Simulation summary

- ordered Mg₀.₅Cd₀.₂₅Zn₀.₂₅Te in C2, #5: DFT (PBEsol) ΔE_f -0.60 eV atom⁻¹
- CsRhSe2 in R-3m: MACE-MPA-0 (machine-learned potential) lowest optical-branch frequency at the BZ center (negative for an imaginary mode) 56.77 cm⁻¹